Computed values

DFT-r2SCAN predicts that U5Re3C8 (P4/mbm) has a net spin moment of 0.10 μB per atom.
r2SCAN+U gives BaFe2F7 (P-1) a n(Ba 5p) per atom summed over filled states of 6.0, a band center ε_5p − E_VBM of occupied Ba states of -12.10 eV, a n(Fe 3d) per atom summed over filled states of 5.8, a band center ε_3d − E_VBM of occupied Fe states of -5.64 eV, a n(F 2p) per atom summed over filled states of 5.7 and a band center ε_2p − E_VBM of occupied F states of -5.32 eV.